DFT results

Cd5HgSe6 in P31m, Au substituting for Cd (site 2 of 2), 1 in 15 by DFT (LDA) (remark: doubtful: it includes the strain energy of another functional's geometry) => substitution energy 2.3 eV
Ti4SnSiN2 in P-6m2, no. 187, As-on-N substitution, site fraction 1/8 by DFT (r2SCAN) => substitution energy 4.2 eV
ZnMoO4 in P2/c, no. 13, Sn-on-Mo substitution, site fraction 1/4 by r2SCAN+rVV10 => substitution energy 5.8 eV
ordered SnSe0.25Te0.75 in Cmmm, no. 65, P-on-Se substitution, site fraction 1/4 by DFT (r2SCAN) (remark: doubtful) => substitution energy 1.1 eV
antiperovskite Ba3SnO in Pm-3m, no. 221, S-on-Sn substitution, site fraction 1/7 by DFT (r2SCAN) => substitution energy -0.5 eV
Ti2VO6 in C222, no. 21, In-on-vanadium substitution, site fraction 1/4 by DFT (r2SCAN) => substitution energy 2.5 eV
La2MoO6 in I41/acd, P substituting for O (4-fold site), 1 in 24 by DFT (LDA) (remark: doubtful: it includes the strain energy of another functional's geometry) => substitution energy 8.0 eV
Hf2ZrVN4 in R3m, Ti substituting for Hf (site 2 of 2), 1 in 8 by PET-OMat-S (machine-learned potential) (remark: doubtful: the cells may differ in a second way, such as a distortion that only some of them made, so their differences needn't come from the stated change) => substitution energy 0.1 eV